DFT results

Calculations on Mo₂Ta [Fd3̄m, no. 227] with HSE (remark: doubtful: it includes the strain energy of another functional's geometry) yield an enthalpy of formation of 0.0 eV per atom. With SevenNet-0 (machine-learned potential), we obtain for Ga₂OSZr₆ [Fm3̄m, no. 225] an enthalpy of formation of -0.9 eV per atom. Calculations on HfS₆TaV [R3̄, no. 148] (R3̄ atomic arrangement with 100% mixed pairs) with rev-vdW-DF2 yield an enthalpy of formation of -1.3 eV per atom. With r²SCAN, we obtain for Al₂MnO₆Pb [R3, no. 146] (remark: not the ground state) an enthalpy of formation of -2.3 eV per atom.